EAM (force field) run on Pd2Pt2NiCu3 in P4mm, 1 + 1 superlattice finished: isotropic shear modulus μ (Hill approximation) = 50.92 GPa, Young's modulus (Voigt–Reuss–Hill average) = 138.5 GPa, maximum zone-centre vibrational frequency of the computational cell = 244.9 cm^-1, ν (Hill average) = 0.360, aggregate compressional wave velocity VP = 4.130 km/s, S-wave velocity of the polycrystalline material = 1.933 km/s
PET-OMat-S (machine-learned potential) run on Zr2Mn2Co2SnPb in P-4m2, 1 + 1 superlattice (remark: not the ground state) finished: isotropic shear modulus μ (Hill approximation) = 74.49 GPa, Young's modulus (Voigt–Reuss–Hill average) = 189.7 GPa, ν (Hill average) = 0.273, aggregate compressional wave velocity VP = 4.962 km/s, S-wave velocity of the polycrystalline material = 2.771 km/s, ΘD (elastic) = 366.4 K
PET-OMat-S (machine-learned potential) run on Fe2Ni5Pd5 in Pmma, orthorhombic, 2:2 superlattice finished: isotropic shear modulus μ (Hill approximation) = 70.65 GPa, Young's modulus (Voigt–Reuss–Hill average) = 182.4 GPa, ν (Hill average) = 0.291, aggregate compressional wave velocity VP = 4.891 km/s, S-wave velocity of the polycrystalline material = 2.657 km/s, ΘD (elastic) = 375.7 K
PET-OMat-S (machine-learned potential) run on FeRuNi2Au4 in P4mm, tetragonal, 1:1 superlattice finished: isotropic shear modulus μ (Hill approximation) = 38.83 GPa, Young's modulus (Voigt–Reuss–Hill average) = 107.6 GPa, elastic constant C11 = 233.3 GPa, elastic constant C12 = 116.6 GPa, elastic constant C13 = 134.8 GPa, elastic constant C33 = 175.2 GPa
PBEsol run on Eu2Li2Te2HF in P-4m2, 1 + 1 superlattice finished: isotropic shear modulus μ (Hill approximation) = 26.97 GPa, Young's modulus (Voigt–Reuss–Hill average) = 66.67 GPa, maximum zone-centre vibrational frequency of the computational cell = 835.1 cm^-1, max. atomic spin moment ms = 6.729 μ_B, ν (Hill average) = 0.236, aggregate compressional wave velocity VP = 3.573 km/s
PET-OMat-S (machine-learned potential) run on CaLaCu2Si2Ge2 in Cm, monoclinic, 2:2 superlattice finished: isotropic shear modulus μ (Hill approximation) = 35.98 GPa, Young's modulus (Voigt–Reuss–Hill average) = 93.37 GPa, ν (Hill average) = 0.298, aggregate compressional wave velocity VP = 4.768 km/s, S-wave velocity of the polycrystalline material = 2.559 km/s, ΘD (elastic) = 317.9 K
MACE-MPA-0 (machine-learned potential) run on Sc6In2CN in P4/mmm, 1 + 1 superlattice finished: isotropic shear modulus μ (Hill approximation) = 79.53 GPa, Young's modulus (Voigt–Reuss–Hill average) = 187.3 GPa, ν (Hill average) = 0.178, aggregate compressional wave velocity VP = 6.534 km/s, S-wave velocity of the polycrystalline material = 4.090 km/s, ΘD (elastic) = 508.4 K
EAM (force field) run on Pt2Al in I4/mmm, tetragonal (remark: doubtful: it relaxed to a cell whose proportions differ from the given one's by over 8%) finished: isotropic shear modulus μ (Hill approximation) = 52.93 GPa, Young's modulus (Voigt–Reuss–Hill average) = 145.7 GPa, elastic constant C11 = 308.6 GPa, elastic constant C12 = 160.5 GPa, elastic constant C13 = 166.7 GPa, elastic constant C33 = 208.1 GPa
SevenNet-0 (machine-learned potential) run on HfPtCo2Ni2 in Imm2, orthorhombic, 1:1 superlattice finished: isotropic shear modulus μ (Hill approximation) = 59.99 GPa, Young's modulus (Voigt–Reuss–Hill average) = 162.8 GPa, maximum zone-centre vibrational frequency of the computational cell = 345.5 cm^-1, ν (Hill average) = 0.357, aggregate compressional wave velocity VP = 4.531 km/s, S-wave velocity of the polycrystalline material = 2.138 km/s
EAM (force field) run on Mo2NiPt in Pmm2, 1 + 1 superlattice finished: isotropic shear modulus μ (Hill approximation) = 16.23 GPa, Young's modulus (Voigt–Reuss–Hill average) = 46.76 GPa, maximum zone-centre vibrational frequency of the computational cell = 199.8 cm^-1, ν (Hill average) = 0.441, aggregate compressional wave velocity VP = 3.512 km/s, S-wave velocity of the polycrystalline material = 1.141 km/s
PET-OMat-S (machine-learned potential) run on ScInTe2 in P-3m1, trigonal, 1:1 superlattice finished: isotropic shear modulus μ (Hill approximation) = 18.55 GPa, Young's modulus (Voigt–Reuss–Hill average) = 46.52 GPa, maximum zone-centre vibrational frequency of the computational cell = 230.5 cm^-1, ν (Hill average) = 0.254, aggregate compressional wave velocity VP = 3.216 km/s, S-wave velocity of the polycrystalline material = 1.846 km/s
PET-OMAD-S (machine-learned potential) run on IrSnPb in P4/nmm, tetragonal, 1:1 superlattice finished: isotropic shear modulus μ (Hill approximation) = 24.77 GPa, Young's modulus (Voigt–Reuss–Hill average) = 68.66 GPa, ν (Hill average) = 0.386, aggregate compressional wave velocity VP = 3.244 km/s, S-wave velocity of the polycrystalline material = 1.398 km/s, ΘD (elastic) = 166.2 K
MACE-MPA-0 (machine-learned potential) run on K2BiSbS2Te2 in Pm, monoclinic, 1:1 superlattice finished: isotropic shear modulus μ (Hill approximation) = 12.45 GPa, Young's modulus (Voigt–Reuss–Hill average) = 31.70 GPa, maximum zone-centre vibrational frequency of the computational cell = 206.2 cm^-1, ν (Hill average) = 0.273, aggregate compressional wave velocity VP = 2.913 km/s, S-wave velocity of the polycrystalline material = 1.629 km/s
PBEsol run on InBiTeSe in R3m, rhombohedral, 1:1 superlattice finished: isotropic shear modulus μ (Hill approximation) = 23.86 GPa, Young's modulus (Voigt–Reuss–Hill average) = 59.68 GPa, maximum zone-centre vibrational frequency of the computational cell = 119.5 cm^-1, ν (Hill average) = 0.250, aggregate compressional wave velocity VP = 3.106 km/s, S-wave velocity of the polycrystalline material = 1.792 km/s
PET-OMat-S (machine-learned potential) run on Ni4SnBiSb2 in Pmm2, orthorhombic, 1:1 superlattice finished: isotropic shear modulus μ (Hill approximation) = 31.32 GPa, Young's modulus (Voigt–Reuss–Hill average) = 84.75 GPa, ν (Hill average) = 0.353, aggregate compressional wave velocity VP = 3.792 km/s, S-wave velocity of the polycrystalline material = 1.808 km/s, ΘD (elastic) = 233.4 K
PET-OMat-S (machine-learned potential) run on Mo4IrRhCo2 in P4/mmm, tetragonal, 1:1 superlattice finished: isotropic shear modulus μ (Hill approximation) = 114.4 GPa, Young's modulus (Voigt–Reuss–Hill average) = 298.6 GPa, ν (Hill average) = 0.305, aggregate compressional wave velocity VP = 5.860 km/s, S-wave velocity of the polycrystalline material = 3.104 km/s, ΘD (elastic) = 429.3 K
PET-OMat-S (machine-learned potential) run on Ir2PtNi in I-4m2 finished: isotropic shear modulus μ (Hill approximation) = 122.8 GPa, Young's modulus (Voigt–Reuss–Hill average) = 320.1 GPa, elastic constant C11 = 389.6 GPa, elastic constant C12 = 220.1 GPa, elastic constant C13 = 198.5 GPa, elastic constant C33 = 423.4 GPa
PBEsol run on FeCo4ZnGa2 in P4/mmm, tetragonal finished: isotropic shear modulus μ (Hill approximation) = 87.87 GPa, Young's modulus (Voigt–Reuss–Hill average) = 230.9 GPa, elastic constant C11 = 364.2 GPa, elastic constant C12 = 82.44 GPa, elastic constant C13 = 175.8 GPa, elastic constant C33 = 261.7 GPa
SevenNet-0 (machine-learned potential) run on LaYTa2O8 in P2, monoclinic, 1:1 superlattice finished: isotropic shear modulus μ (Hill approximation) = 54.79 GPa, Young's modulus (Voigt–Reuss–Hill average) = 142.7 GPa, maximum zone-centre vibrational frequency of the computational cell = 771.5 cm^-1, ν (Hill average) = 0.302, aggregate compressional wave velocity VP = 5.113 km/s, S-wave velocity of the polycrystalline material = 2.723 km/s
PET-OMAD-S (machine-learned potential) run on MgCdTeSe in P4/mmm, tetragonal, 1:1 superlattice finished: isotropic shear modulus μ (Hill approximation) = 30.21 GPa, Young's modulus (Voigt–Reuss–Hill average) = 77.59 GPa, elastic constant C11 = 94.95 GPa, elastic constant C12 = 48.00 GPa, elastic constant C13 = 32.79 GPa, elastic constant C33 = 123.3 GPa
PET-OMat-S (machine-learned potential) run on Hf2CoIrNi2Si6 in R3m, rhombohedral, 1:1 superlattice finished: isotropic shear modulus μ (Hill approximation) = 43.13 GPa, Young's modulus (Voigt–Reuss–Hill average) = 118.4 GPa, elastic constant C11 = 231.5 GPa, elastic constant C12 = 109.4 GPa, elastic constant C13 = 116.7 GPa, elastic constant C33 = 243.2 GPa
SevenNet-l3i5 (machine-learned potential) run on AuAlSn in P42/mmc, tetragonal, 1:1 superlattice finished: isotropic shear modulus μ (Hill approximation) = 5.23 GPa, Young's modulus (Voigt–Reuss–Hill average) = 15.34 GPa, ν (Hill average) = 0.468, aggregate compressional wave velocity VP = 3.194 km/s, S-wave velocity of the polycrystalline material = 0.784 km/s, ΘD (elastic) = 94.69 K
PET-OMAD-S (machine-learned potential) run on IrGeP in Pmn21, orthorhombic finished: isotropic shear modulus μ (Hill approximation) = 108.6 GPa, Young's modulus (Voigt–Reuss–Hill average) = 269.7 GPa, ν (Hill average) = 0.242, aggregate compressional wave velocity VP = 5.524 km/s, S-wave velocity of the polycrystalline material = 3.221 km/s, ΘD (elastic) = 425.3 K
SevenNet-0 (machine-learned potential) run on Ti4SnSb in P-3m1, trigonal, 2:2 superlattice finished: isotropic shear modulus μ (Hill approximation) = 18.49 GPa, Young's modulus (Voigt–Reuss–Hill average) = 52.52 GPa, ν (Hill average) = 0.420, aggregate compressional wave velocity VP = 4.558 km/s, S-wave velocity of the polycrystalline material = 1.691 km/s, ΘD (elastic) = 216.1 K